## In-Ga-Zn oxide (amorphous, 2:1:2 metal atomic ratio), O atom (bonded to 3 In and 1 Zn; 3.16 Å from the defect) at an O vacancy holding one H (charge +1; as H on metal; the missing O was bonded to 2 In and 1 Zn; nearest metals In at 2.0 Å, Zn at 2.1 Å, In at 2.1 Å, Zn at 2.9 Å and Ga at 3.6 Å)
LAK on r2SCAN geometries results
remark: such values missed their lab check; a learned potential made the glass
C_Q (e²qQ/h) of ¹⁷O: 2.11 MHz

## amorphous In-Ga-Zn oxide (In:Ga:Zn = 2:1:3), O atom (bonded to 1 In and 3 Zn at 1.90 to 2.19 Å), defect-free, quenched sample 5
HSE06 on r2SCAN geometries results
remark: such values missed their lab check; a learned potential made the glass
C_Q (e²qQ/h) of ¹⁷O: 3.93 MHz

## In-Ga-Zn oxide (amorphous, 2:3:1 metal atomic ratio), O atom (bonded to 3 In and 1 Zn; 2.61 Å from the defect) at an O vacancy holding one H (charge +1; as H on metal; the missing O was bonded to 3 In and 1 Ga; nearest metals In at 2.3 Å, In at 2.4 Å, Ga at 2.4 Å, In at 2.5 Å and Ga at 2.8 Å)
HSE06 on r2SCAN geometries results
remark: such values missed their lab check; a learned potential made the glass
C_Q (e²qQ/h) of ¹⁷O: -3.50 MHz

## In-Ga-O in the amorphous phase (In:Ga at. ratio 1:2), O atom (bonded to 1 In and 2 Ga at 1.77 to 2.10 Å), defect-free, quenched sample 5
r²SCAN results
remark: such values missed their lab check; a learned potential made the glass
C_Q (e²qQ/h) of ¹⁷O: 4.26 MHz
EFG asymmetry parameter η: 0.88

## amorphous In-Ga-Zn oxide (In:Ga:Zn = 1:4:1), O atom (bonded to 2 In, 1 Ga and 1 Zn; 3.88 Å from the defect) at interstitial H (charge -1; as a hydroxyl; nearest metals Ga at 2.4 Å, Zn at 2.5 Å, Ga at 2.8 Å, In at 2.8 Å and Zn at 3.0 Å)
HSE06 on r2SCAN geometries results
remark: such values missed their lab check; a learned potential made the glass; metals trap two of the electrons, and in HSE06 such forms are almost never as stable as charge +1
C_Q (e²qQ/h) of ¹⁷O: -2.00 MHz

## In-Ga-Zn oxide (amorphous, 4:1:1 metal atomic ratio), O atom (bonded to 2 In and 1 Zn at 2.01 to 2.06 Å), defect-free, quenched sample 6
HSE06 on r2SCAN geometries results
remark: such values missed their lab check; a learned potential made the glass; the sign means little, as η is near 1
C_Q (e²qQ/h) of ¹⁷O: -6.03 MHz

## amorphous In-Ga-Zn oxide (In:Ga:Zn = 3:1:1), O atom (bonded to 2 In and 2 Zn; to 2 In and 1 Zn without the defect; 2.62 Å from the defect) at an O vacancy holding one H (charge -1; as H on metal; the missing O was bonded to 2 In and 2 Zn; nearest metals Zn at 1.7 Å, In at 1.9 Å, Zn at 2.2 Å, In at 2.4 Å and Zn at 3.3 Å)
r²SCAN results
remark: such values missed their lab check; a learned potential made the glass; it may ionize in a larger cell; metals trap two of the electrons, and in HSE06 such forms are almost never as stable as charge +1
C_Q (e²qQ/h) of ¹⁷O: 3.16 MHz
EFG asymmetry parameter η: 0.65

## amorphous Ga-Zn oxide (Ga:Zn = 1:2), O atom (bonded to 4 Zn; to 5 Zn without the defect; 2.81 Å from the defect) at an O vacancy (charge 0; the missing O was bonded to 1 Ga and 3 Zn; nearest metals Zn at 1.6 Å, Zn at 1.7 Å, Ga at 1.8 Å, Zn at 2.3 Å and Zn at 3.5 Å)
r²SCAN results
remark: such values missed their lab check; a learned potential made the glass
C_Q (e²qQ/h) of ¹⁷O: 3.32 MHz
EFG asymmetry parameter η: 0.77

## In-Ga-Zn oxide (amorphous, 3:2:1 metal atomic ratio), O atom (bonded to 2 In and 1 Ga; 3.58 Å from the defect) at an O vacancy (charge +2; the missing O was bonded to 1 In and 2 Ga; nearest metals Ga at 1.7 Å, In at 2.4 Å, Ga at 2.9 Å, Ga at 3.0 Å and In at 3.4 Å)
r²SCAN results
remark: such values missed their lab check; a learned potential made the glass; includes a lasting rearrangement of the glass
C_Q (e²qQ/h) of ¹⁷O: 5.95 MHz
EFG asymmetry parameter η: 0.26

## In-Zn-O in the amorphous phase (In:Zn at. ratio 1:1), O atom (bonded to 3 In and 1 Zn; 3.92 Å from the defect) at interstitial H (charge +1; as a hydroxyl; nearest metals Zn at 2.2 Å, In at 2.6 Å, In at 2.7 Å, In at 2.7 Å and In at 2.9 Å)
r²SCAN results
remark: such values missed their lab check; a learned potential made the glass
C_Q (e²qQ/h) of ¹⁷O: -1.72 MHz
EFG asymmetry parameter η: 0.61

## In-Ga-O in the amorphous phase (In:Ga at. ratio 2:1), O atom (bonded to 3 In and 1 Ga; 1.71 Å from the defect) at an O vacancy (charge +2; the missing O was bonded to 2 In and 1 Ga; nearest metals In at 2.0 Å, In at 2.1 Å, Ga at 2.4 Å, In at 2.9 Å and Ga at 3.4 Å)
LAK on r2SCAN geometries results
remark: such values missed their lab check; a learned potential made the glass; includes a lasting rearrangement of the glass; the sign means little, as η is near 1
C_Q (e²qQ/h) of ¹⁷O: -1.40 MHz

## In-Ga-Zn oxide (amorphous, 1:3:6 metal atomic ratio), O atom (bonded to 2 Ga and 1 Zn; to 1 In, 2 Ga and 1 Zn without the defect; 1.61 Å from the defect) at interstitial H (charge +1; as a hydroxyl; nearest metals Zn at 2.4 Å, Zn at 2.4 Å, Zn at 2.5 Å, Ga at 2.6 Å and Zn at 2.6 Å)
r²SCAN results
remark: such values missed their lab check; a learned potential made the glass
C_Q (e²qQ/h) of ¹⁷O: 4.53 MHz
EFG asymmetry parameter η: 0.50

## In-Ga-O in the amorphous phase (In:Ga at. ratio 1:5), O atom (bonded to 3 Ga at 1.84 to 1.95 Å), defect-free, quenched sample 6
r²SCAN results
remark: such values missed their lab check; a learned potential made the glass
C_Q (e²qQ/h) of ¹⁷O: 5.46 MHz
EFG asymmetry parameter η: 0.17

## reduced-density amorphous InGaZnO₄ (ρ = 5.53 g cm⁻³), O atom (bonded to 2 Ga and 1 Zn; 3.50 Å from the defect) at an O vacancy holding two H (charge 0; as two H on metals; the missing O was bonded to 3 In and 1 Ga; nearest metals Ga at 1.9 Å, In at 2.3 Å, In at 2.4 Å, In at 2.8 Å and Zn at 3.3 Å)
r²SCAN results
remark: such values missed their lab check; a learned potential made the glass; includes a lasting rearrangement of the glass
C_Q (e²qQ/h) of ¹⁷O: 4.87 MHz
EFG asymmetry parameter η: 0.44

## amorphous Ga₂O₃, O atom (bonded to 3 Ga; 3.59 Å from the defect) at interstitial H (charge +1; as a hydroxyl; nearest metals Ga at 2.3 Å, Ga at 2.6 Å, Ga at 2.7 Å, Ga at 2.7 Å and Ga at 2.9 Å)
LAK on r2SCAN geometries results
remark: such values missed their lab check; a learned potential made the glass
C_Q (e²qQ/h) of ¹⁷O: 5.55 MHz

## In-Zn-O in the amorphous phase (In:Zn at. ratio 1:2), O atom (bonded to 1 In and 3 Zn; 2.49 Å from the defect) at interstitial H (charge -1; as a hydroxyl; nearest metals Zn at 2.4 Å, Zn at 2.4 Å, Zn at 2.4 Å, Zn at 2.4 Å and In at 2.5 Å)
LAK on r2SCAN geometries results
remark: such values missed their lab check; a learned potential made the glass; it may ionize in a larger cell; metals trap two of the electrons, and in HSE06 such forms are almost never as stable as charge +1
C_Q (e²qQ/h) of ¹⁷O: -1.87 MHz